CaCdRb2Sb2 (space group Ibam) was studied in r²SCAN+rVV10, where its nearest neighbours (Cd–Sb) equals 2.99 Å, its nearest neighbours (Ca–Sb) equals 3.11 Å and its nearest neighbours (Rb–Sb) equals 3.63 Å.
FeTi4Te8 (space group C2/m) was studied in r²SCAN+rVV10, where its nearest neighbours (Ti–Te) equals 2.73 Å and its nearest neighbours (Fe–Te) equals 2.74 Å.